| compound | symmetry | system | theory | remark | hopping barrier for (001) biaxial strain of +2% [eV] | migration energy at +1% strain under uniaxial stress along [100], most favorable orientation [eV] |
|---|---|---|---|---|---|---|
| wurtzite BeO | P63mc | W_i migration, path: the lowest for long-range travel within one plane, charge +2 | DFT (r2SCAN) | a rival form or path lies close; the supercell may bias an open shell's anisotropy; it may have changed its form; not checked against measurements | 1.623 | 1.584 |